DFT results

## a shorted capacitor of polar (Pca21) Hf0.5Zr0.5O2 (001) between Mo(110) electrodes, 8 cation planes thick, ordered alloy, bcc Mo strained to fit the film, abrupt single-domain model, polarization counted from cubic fluorite, with Hf in place of all the outermost cations at its top interface, polarized toward the top interface
TASK on r²SCAN+rVV10 geometries results
remark: not checked against measurements
shift of the top interface's electron barrier from the stoichiometric interface's: 0.03 eV